Q: What does rVV10 give for monoclinic SSe2TeZr2 in Pm (under uniaxial strain of +0.8% in the [001] direction)?
A: The average volume per atom is 27.3 Å3/atom.

Q: What does hybrid DFT (HSE06) give for tetragonal In2NiPd in P4/mmm?
A: The average volume per atom is 16.4 Å3/atom.

Q: What does PET-MAD-S 1.6 (machine-learned potential) give for tetragonal AsGaInSb in P4/nmm (remark: without LO-TO splitting)?
A: The top zone-centre optical mode is 167 cm^-1.

Task: estimate the hybrid DFT (HSE06) result for monoclinic BrCl4Cs2ITh in Cm (remark: without LO-TO splitting).
Answer: top zone-centre optical mode 285 cm^-1

Q: What does PBE0 give for monoclinic SSeZr in P21/m?
A: The theoretical band gap is 2.00 eV.
In the lab, SSeZr (P-3m1) shows a band gap of 1.46 eV (single crystal, n-type, approximate).

Task: estimate the MACE-MPA-0 (machine-learned potential) result for tetragonal Ge2HfTa2Zr in I4mm (under uniaxial strain of +1% in the [110] direction).
Answer: average volume per atom 18.7 Å3/atom

Q: What does DFT (PBEsol) give for Mo2Rh3Ag3 in Amm2?
A: The heat of formation is 0.27 eV/atom.

Q: What does DFT (PBEsol) give for rhombohedral CaGeIn4O8 in R3m?
A: The bulk modulus K is 111 GPa.

Q: What does BEEF-vdW give for tetragonal Ga3PtSr in I4mm (5 GPa)?
A: The density of states within about 0.2 eV of the Fermi energy is 0.410 states/eV per atom.

Task: estimate the PET-OMAD-S (machine-learned potential) result for Mg3ZrTi2Pd6 in Immm.
Answer: average volume per atom 15.9 Å3/atom

Q: What does DFT (PBEsol) give for tetragonal AgTi4Zn in P4/mmm?
A: The average volume per atom is 16.1 Å3/atom.

Q: What does hybrid DFT (HSE06) give for orthorhombic PtSb2 in Pnnm?
A: The density of states within about 0.2 eV of the Fermi energy is 0.149 states/eV per atom.